DFT results

## orthorhombic NaLi3H4 (space group Pmmm), +1.5% biaxial strain in the (100) plane, other dimensions held
PBE results
effective mass of electrons: 0.38 m_0

## Bi3SbTe6, freestanding sheet
PBE+D3 results
effective mass of electrons: 0.09 m_0

## trigonal Be2AsI (space group P3m1)
PBE+D3(BJ) results
effective mass of electrons: 0.40 m_0

## tetragonal C5SnN8 (space group I-4)
PBE results
effective mass of electrons: 1.20 m_0

## cubic Sn2ZrTiO6 (space group Fm-3m)
WC results
effective mass of electrons: 0.24 m_0

## Ge4SSe2Te (space group Pm)
rSCAN results
remark: doubtful
effective mass of electrons: 0.25 m_0

## Cs2BaPbCl6 (space group P4/mmm), at 2 GPa
PBE results
effective mass of electrons: 0.36 m_0

## HfSiC2 (space group P3m1), +2% uniaxial strain along [0001], other dimensions held
AM05 results
effective mass of electrons: 0.37 m_0